* orthorhombic Hg2MgSe3 (space group Cmc21): r2SCAN+U volume per atom 28.4 Å^3/atom
* hexagonal NPdV2 (space group P63/mmc), (20-21) surface: DFT (r2SCAN) surface formation energy 2.15 J m⁻²